Calculated properties

## Ag2HgSSnTe3 [Cm]
r2SCAN+rVV10 results
crystallographic density Dx: 6.42 g/cm³
energy above the convex hull of competing phases: 44 meV per atom
cohesive energy of the solid: 2.79 eV/atom

## N3Y2Zr2 [R-3m]
r²SCAN results
crystallographic density Dx: 6.19 g/cm³
energy above the convex hull of competing phases: 97 meV per atom
cohesive energy of the solid: 6.47 eV/atom
D(EF): 0.42 per eV per atom

## Ruddlesden-Popper Ca3O7Ti2
r2SCAN+rVV10 results
crystallographic density Dx: 3.84 g/cm³
energy above the convex hull of competing phases: 12 meV per atom
cohesive energy of the solid: 6.50 eV/atom
lab value: density = 3.75 g/cm³ (annealed at 1200 C)

## CaLaCrTiO6 [Pc]
r2SCAN+U results
crystallographic density Dx: 5.40 g/cm³
energy above the convex hull of competing phases: 2 meV per atom